Simulation summary

With RPBE, we obtain for In at the coincidence interface of Mo(110) with Si-terminated 3C-SiC(111) (one solute atom per 0.84 nm², matched at 6:5 surface cells, rotated by 19.5°, SiC strained by 2.3% and 0.2%) (remark: the same calculation in r2SCAN missed its lab check; an idealized interface, with no sites tried inside the SiC; includes a transfer of charge that parted faces wouldn't have) a solute-induced change in the work of separation per solute atom in the Rice-Wang model, solute on the SiC side after fracture (negative = embrittling) of -2.49 eV.